Computed values

## oxidative addition reaction RhCl(PF3)2 + Si2H6 → Rh(SiH3)2Cl(PF3)2 in the gas phase
transition-state theory with Eckart tunneling on r²SCAN-D4//ωB97X-D3(BJ) results
remark: the same calculation in ωB97M-V missed its lab check on rates; in ωB97M-V at 300 °C it's limited by collisions, so only an upper bound; overstated, as the saddle lies below the reactants; may be far slower at low pressure
log10 of the high-pressure-limit rate constant (cm³ molecule⁻¹ s⁻¹) at 100 °C: -9.5
log10 of the high-pressure-limit rate constant (cm³ molecule⁻¹ s⁻¹) at 200 °C: -9.5
log10 of the high-pressure-limit rate constant (cm³ molecule⁻¹ s⁻¹) at 300 °C: -9.4
log10 of the high-pressure-limit rate constant (cm³ molecule⁻¹ s⁻¹) at 400 °C: -9.4

## the aqueous cleavage of the Si-Si bond of SiH(OSiH3)(SiH3)-SiH3 (a cluster model of silicon's native oxide) by water, 3 further explicit waters, in pure water, associative path
ωB97M-V/SMD//B3LYP-D4 results
remark: this method missed its lab check
ΔG‡ component at 25 °C from the electronic energy in vacuum: 153.6 kJ/mol
continuum solvation component of the Gibbs free energy barrier at 25 °C: -91.1 kJ/mol
ZPE correction to the activation free energy at 25 °C: -0.9 kJ/mol
thermal enthalpy contribution to ΔG‡ at 25 °C: -2.1 kJ/mol
entropic barrier −TΔS‡ at 25 °C: 46.8 kJ/mol